Ni_Mo defect 2.5 Å below the Mo(111) surface
functional: RPBE on rescaled rev-vdW-DF2 geometries
remark: the same calculation in rev-vdW-DF2 missed its lab check on pure metals
energy change on replacing one Mo with Ni (solid Mo and ferromagnetic solid Ni reservoirs): 0.92 eV
E_seg (vs. equivalent site 5.2 Å deep, negative when this site is preferred): -0.07 eV

Zn in place of one Si atom 0.5 Å below the Si/Ti-terminated C54-TiSi2(131) surface, axes a < b < c
functional: BEEF-vdW on rescaled rev-vdW-DF2 geometries
remark: the same calculation in rev-vdW-DF2 missed its lab check on pure metals
substitution energy E_sub (Zn on the Si site, elemental solid reference states): 0.45 eV
E_seg (vs. equivalent site 4.6 Å deep, negative when this site is preferred): -0.69 eV

Nb_Ru in the outermost atomic layer of Ru(0001)
functional: RPBE on rescaled rev-vdW-DF2 geometries
remark: the same calculation in rev-vdW-DF2 missed its lab check on pure metals
substitution energy E_sub (Nb on the Ru site, elemental solid reference states): -0.85 eV
E_seg (vs. equivalent site 4.2 Å deep, negative when this site is preferred): -0.36 eV

Ti5Si3(0001) slab with one Ir atom substituted at the Ti site 3.8 Å below its Si/Ti-terminated surface
functional: BEEF-vdW on rescaled rev-vdW-DF2 geometries
remark: the same calculation in rev-vdW-DF2 missed its lab check on pure metals
substitution energy E_sub (Ir on the Ti site, elemental solid reference states): -0.23 eV

Rh_Mo in MoSi2(10-11) (hexagonal, Si termination, site depth 4.6 Å)
functional: r2SCAN+rVV10 on rescaled rev-vdW-DF2 geometries
remark: the same calculation in rev-vdW-DF2 missed its lab check on pure metals
substitution energy E_sub (Rh on the Mo site, elemental solid reference states): 0.39 eV

substitutional Sc at the Ti site 1.3 Å below the Al-terminated Al3Ti(110) surface
functional: RPBE on rescaled rev-vdW-DF2 geometries
remark: the same calculation in rev-vdW-DF2 missed its lab check on pure metals
substitution energy E_sub (Sc on the Ti site, elemental solid reference states): 0.20 eV
E_seg (vs. equivalent site 4.0 Å deep, negative when this site is preferred): -0.01 eV